DFT results

gallium vacancy near the interface of Si3N4 with the two polar faces of Al0.25Ga0.75N, 0.7 Å into the Al0.25Ga0.75N from interface 1, the metal face, (0001), of Al0.25Ga0.75N against Si3N4, at a site bonded to 4 N
functional: hybrid DFT (HSE06)
remark: one site in one model; includes a wider rearrangement of the stack; not converged with the cell's size; this method missed its lab check
vertical trap level above E_V of Al0.25Ga0.75N, charge state +4 → +3: 0.87 eV
E_rel (q: +4 → +3, after the vertical transition): 0.80 eV
mass-weighted displacement ΔQ between charge states +4 and +3: 2.0 amu^½ Å